## gas-phase reaction ZrCl3(OPh) → ZrCl3 + OPh
ωB97M-V//PBE0-D3(BJ) results
remark: not checked against measurements
bond-breaking enthalpy at 298 K: 407.4 kJ/mol
G(products) − G(reactants) at 298 K and 1 bar: 360 kJ/mol
G(products) − G(reactants) at 500 K and 1 bar: 325 kJ/mol
G(products) − G(reactants) at 700 K and 1 bar: 290 kJ/mol

## gas-phase reaction In(OH)3 → In(OH)2 + OH
ωB97M(2)//PBE0-D3(BJ) results
remark: not checked against measurements
bond-breaking enthalpy at 298 K: 350.6 kJ/mol

## gas-phase reaction HfCp(OiPr)3 → HfCp(OiPr)2 + OiPr
r²SCAN-D4//PBE0-D3(BJ) results
remark: not checked against measurements
bond-breaking enthalpy at 298 K: 453.1 kJ/mol

## gas-phase reaction IrBr2 → IrBr + Br
PBE0-D3(BJ) results
remark: not checked against measurements; spin-orbit coupling is treated only roughly
bond-breaking enthalpy at 298 K: 345.3 kJ/mol
entropy of reaction, ΔS_rxn (T = 298 K, P = 1 bar): 132 J/(mol K)

## gas-phase reaction Ti(NMe2)4(py) → Ti(NMe2)4 + pyridine, py: pyridine
ωB97M(2)//PBE0-D3(BJ) results
remark: not checked against measurements
bond-breaking enthalpy at 298 K: 32.8 kJ/mol

## the gas-phase reaction Ga(SiH3)Cl2 → GaCl2 + SiH3
ωB97M-V//PBE0-D3(BJ) results
remark: not checked against measurements
bond-breaking enthalpy at 298 K: 287.9 kJ/mol
G(products) − G(reactants) at 298 K and 1 bar: 246 kJ/mol
G(products) − G(reactants) at 500 K and 1 bar: 216 kJ/mol
G(products) − G(reactants) at 700 K and 1 bar: 186 kJ/mol

## gas-phase reaction TiCl3(StBu) → TiCl3 + StBu
PBE0-D3(BJ) results
remark: not checked against measurements
bond-breaking enthalpy at 298 K: 260.5 kJ/mol
entropy of reaction, ΔS_rxn (T = 298 K, P = 1 bar): 177 J/(mol K)

## gas-phase reaction CoCl → Co + Cl
PBE0-D3(BJ) results
bond-breaking enthalpy at 298 K: 353.1 kJ/mol
entropy of reaction, ΔS_rxn (T = 298 K, P = 1 bar): 101 J/(mol K)

## the gas-phase reaction AlCl3(NMe3) → AlCl3 + NMe3
CCSD(T)//PBE0-D3(BJ) results
bond-breaking enthalpy at 298 K: 184.8 kJ/mol

## the gas-phase reaction HfFCl3 → HfCl3 + F
PBE0-D3(BJ) results
remark: not checked against measurements
bond-breaking enthalpy at 298 K: 644.6 kJ/mol
entropy of reaction, ΔS_rxn (T = 298 K, P = 1 bar): 135 J/(mol K)

## gas-phase reaction Nb(iPr)Cl4 → NbCl4 + iPr
ωB97M-V//PBE0-D3(BJ) results
remark: not checked against measurements
bond-breaking enthalpy at 298 K: 131.4 kJ/mol
G(products) − G(reactants) at 298 K and 1 bar: 75 kJ/mol
G(products) − G(reactants) at 500 K and 1 bar: 36 kJ/mol
G(products) − G(reactants) at 700 K and 1 bar: -1 kJ/mol

## the gas-phase reaction Rh(OAc)3 → Rh(OAc)2 + OAc
r²SCAN-D4//PBE0-D3(BJ) results
remark: not checked against measurements; the program warned about an electronic state
bond-breaking enthalpy at 298 K: 301.3 kJ/mol